First-principles data

Calculations on In3AsSe6 [#2] with r2SCAN's bands fitted to HSE06's (with spin-orbit coupling) yield a HSE06+SOC band gap of the bands used of 1.40 eV.